DFT results

Calculations on Si(OH)<sub>2</sub>F-SiH<sub>3</sub> (solvent: water) (before any attack on the bond shown by the dash) with B3LYP-D4/C-PCM yield a d(Si–Si) for the bond to the leaving group of 2.335 Å.
With B3LYP-D4/C-PCM, we obtain for the first transition state in the aqueous cleavage of the Si-Si bond of SiH2(SiH3)-SiH3 (a cluster model of silicon) by HF2⁻ with NH4⁺ (3 further explicit waters, etchant at 1 mol/L, its parts already together, associative path; at this point: Si-F forms and 2 H transfers) a d(Si–Si) for the bond to the leaving group of 2.433 Å, a modulus of the imaginary frequency ω<sub>i</sub> of 132 cm⁻¹, a forming Si–F bond distance of 2.034 Å and an angle of the bond being formed to the leaving-group bond of 177 °.
With B3LYP-D4/C-PCM, we obtain for the second transition state in the aqueous cleavage of the Si-Si bond of SiH(OH)-SiH2 in the ring SiH(OH)(SiH2)4 (a cluster model of amorphous silicon) by water (3 further explicit waters, in pure water, direct path with no adduct; at this point: 2 H transfers) a d(Si–Si) for the bond to the leaving group of 4.057 Å and a modulus of the imaginary frequency ω<sub>i</sub> of 824 cm⁻¹.
With B3LYP-D4/C-PCM, we obtain for the second transition state in the aqueous oxidation of the Si-Si bond of Si(SiH3)F2-SiH3 (a cluster model of silicon) by peracetic acid (3 further explicit waters, etchant at 1 mol/L, multistep oxidation; at this point: Si-O forms, Si-Si breaks and O-O breaks) a d(Si–Si) for the bond to the leaving group of 2.441 Å and a modulus of the imaginary frequency ω<sub>i</sub> of 467 cm⁻¹.
Calculations on the first intermediate in the aqueous cleavage of the Si-Si bond of Si(OH)2F-SiH3 (a cluster model of silicon) by F⁻ (3 further explicit waters, etchant at 1 mol/L, associative path; at this point: adduct) with B3LYP-D4/C-PCM yield a d(Si–Si) for the bond to the leaving group of 2.350 Å.
With B3LYP-D4/C-PCM, we obtain for the third transition state in the aqueous cleavage of the Si-Si bond of SiH2(OH)-SiH3 (a cluster model of silicon) by HF2⁻ (3 further explicit waters, etchant at 1 mol/L, associative path; at this point: H transfer) a d(Si–Si) for the bond to the leaving group of 4.050 Å and a modulus of the imaginary frequency ω<sub>i</sub> of 202 cm⁻¹.
With B3LYP-D4/C-PCM, we obtain for the first transition state in the aqueous oxidation of the Si-Si bond of Si(OH)-Si across the dimer of a nine-atom cage cut from Si(100) and capped with H (a cluster model of silicon) by peracetic acid (3 further explicit waters, etchant at 1 mol/L, multistep oxidation; at this point: Si-O forms and H transfer) a d(Si–Si) for the bond to the leaving group of 2.377 Å, a modulus of the imaginary frequency ω<sub>i</sub> of 126 cm⁻¹, a forming Si–O bond distance of 2.190 Å and an angle of the bond being formed to the leaving-group bond of 84 °.
Calculations on the second transition state in the aqueous oxidation of the Si-Si bond of Si(OH)3-SiH3 (a cluster model of silicon) by HO2⁻ (6 further explicit waters, etchant at 1 mol/L, multistep oxidation; at this point: Si-O forms, Si-Si breaks, O-O breaks and H transfer) with B3LYP-D4/C-PCM yield a d(Si–Si) for the bond to the leaving group of 2.462 Å and a modulus of the imaginary frequency ω<sub>i</sub> of 475 cm⁻¹.